| formula | space group | case | functional | result |
|---|---|---|---|---|
| orthorhombic RbNa$_2$H$_3$ (rubidium sodium hydride) | Immm, #71 | +1.5% uniaxial strain along [001] | rSCAN | strain energy 0.276 meV atom⁻¹; uniaxial normal stress (compression negative) 0.466 GPa |
| tetragonal Be$_2$SnSiP$_4$ | I-4, #82 | +2% biaxial strain in the (001) plane | r2SCAN | strain energy 7.239 meV atom⁻¹; average in-plane normal stress (+ tensile, − compressive) 3.087 GPa |
| Cs2Ga2As2O | C2/m | +2.25% shear strain between [100] and [010] | LDA | strain energy 1.040 meV atom⁻¹; shear stress 0.591 GPa |
| tetragonal Mg$_2$CdZnO$_4$ (magnesium cadmium zinc oxide) | P-4m2, #115 | +1% uniaxial strain along [001] | optPBE-vdW | strain energy 0.184 meV atom⁻¹; uniaxial normal stress (compression negative) 0.496 GPa |